When a Ga atom (bonded to 4 O; 3.56 Å from the defect) at interstitial H (charge +1; as a hydroxyl; nearest metals Ga at 2.4 Å, Ga at 2.6 Å, In at 2.6 Å, Zn at 2.8 Å and In at 3.3 Å) in amorphous In-Ga-Zn oxide (In:Ga:Zn = 1:4:1) is calculated with DFT-r2SCAN (remark: such values missed their lab check; a learned potential made the glass; includes a lasting rearrangement of the glass), the ⁷¹Ga quadrupole coupling constant (C_Q) is 14.6 MHz and the quadrupolar asymmetry is 0.39.
When a Ga atom (bonded to 4 O; 3.77 Å from the defect) at an O vacancy with one H 2.5 Å away (charge -1; as H on metal; the missing O was bonded to 3 Ga; the metals nearest to the vacant site are Ga at 1.1 Å, Ga at 1.6 Å, Ga at 2.5 Å, Ga at 3.1 Å and Ga at 3.4 Å) in amorphous Ga2O3 is calculated with LAK on r²SCAN geometries (remark: such values missed their lab check; a learned potential made the glass; metals trap two of the electrons), the ⁷¹Ga quadrupole coupling constant (C_Q) is -16.9 MHz.
When a Ga atom (bonded to 5 O; to 4 O without the defect; 2.60 Å from the defect) at interstitial H (charge +1; as a hydroxyl; nearest metals Ga at 2.3 Å, Ga at 2.6 Å, Ga at 2.7 Å, Ga at 3.1 Å and Ga at 3.3 Å) in amorphous Ga-Zn-O with Ga:Zn = 2:1 is calculated with DFT-r2SCAN (remark: such values missed their lab check; a learned potential made the glass; includes a lasting rearrangement of the glass), the ⁷¹Ga quadrupole coupling constant (C_Q) is -23.7 MHz and the quadrupolar asymmetry is 0.52.
When a Ga atom (bonded to 5 O; to 4 O without the defect; 3.73 Å from the defect) at interstitial H (charge +1; as a hydroxyl; nearest metals Ga at 2.3 Å, Ga at 2.6 Å, Ga at 2.8 Å, Ga at 2.8 Å and Ga at 2.8 Å) in amorphous In-Ga oxide (In:Ga = 1:5) is calculated with DFT-r2SCAN (remark: such values missed their lab check; a learned potential made the glass; the sign means little, as η is near 1), the ⁷¹Ga quadrupole coupling constant (C_Q) is -15.6 MHz and the quadrupolar asymmetry is 0.92.
When a Ga atom (bonded to 4 O at 1.82 to 1.87 Å) (the higher in coupling of 2 such) in amorphous Ga-Zn-O with Ga:Zn = 5:1 (defect-free, melt-quenched sample 8) is calculated with LAK on r²SCAN geometries (remark: such values missed their lab check; a learned potential made the glass), the ⁷¹Ga quadrupole coupling constant (C_Q) is 10.9 MHz.